Simulation summary

TPSS gives cubic Ti3Zn2N (P4_132, No. 213) a DOS near EF (about ±0.4 eV) of 0.919 states/eV per atom.
DFT (PBEsol) gives a neutral silver-site vacancy (site 2 of 3) in orthorhombic Ag5Al (Pmmn, No. 59) (24 atoms per supercell) a DOS near EF (about ±0.4 eV) of 0.304 states/eV per atom.
WC gives vanadium-site molybdenum (6-fold site) in hexagonal NbV2 (P6_3/mmc, No. 194) (12.5% Mo-doped) a DOS near EF (about ±0.4 eV) of 0.894 states/eV per atom.
DFT (PBEsol) gives a neutral Nb vacancy in KBa3Nb4O12 (P4/mmm) (40-atom cell) a DOS near EF (about ±0.4 eV) of 0.103 states/eV per atom.
DFT-LDA predicts that tellurium-site antimony in tetragonal NpAsTe (P4/nmm, No. 129) (25% Sb-doped) has a DOS near EF (about ±0.4 eV) of 2.299 states/eV per atom, a degree of spin polarisation around EF of 86.60 %, a M_tot per cell of 13.49 μB and a maximum local spin moment of 3.287 μB.
vdW-DF2 predicts that orthorhombic NbPtPd4 (Cmmm, No. 65) has a DOS near EF (about ±0.4 eV) of 0.784 states/eV per atom.
DFT (PBEsol) gives a neutral Rh interstitial in Y5Rh2Pd (Fmmm) (32-atom cell) (remark: doubtful: it relaxed to a cell whose proportions differ from the given one's by over 8%) a DOS near EF (about ±0.4 eV) of 0.806 states/eV per atom.
r²SCAN+SOC predicts that neutral interstitial magnesium in trigonal MgZr6Bi2 (P31m, No. 157) (27 atoms per supercell) has a DOS near EF (about ±0.4 eV) of 0.712 states/eV per atom.
AM05 predicts that Rh3Sn (Pm-3m) has a DOS near EF (about ±0.4 eV) of 1.127 states/eV per atom.
AM05 predicts that antimony-site bismuth (4-fold site) in orthorhombic Ca2Rh4InSb3 (C222, No. 21) (site fraction 1/9) has a DOS near EF (about ±0.4 eV) of 0.604 states/eV per atom.
HISS gives a neutral palladium antisite on the calcium site (14-fold site) in rhombohedral Ca3Pd2 (R-3, No. 148) (30 atoms per supercell) a DOS near EF (about ±0.4 eV) of 0.353 states/eV per atom.
v2-sregTM predicts that carbon-site boron in orthorhombic Nb2C (diniobium carbide) (Pnma, No. 62) (site fraction 1/8) has a DOS near EF (about ±0.4 eV) of 0.573 states/eV per atom.